DFT results

SbH3 on clean Cu(111), molecular adsorption, coverage 1.14 nm⁻² | rev-vdW-DF2 (remark: at best metastable, as a reacted form is lower in r2SCAN+rVV10) | shortest interfacial Sb-Cu bond, adsorbate Sb to substrate Cu: 2.55 angstrom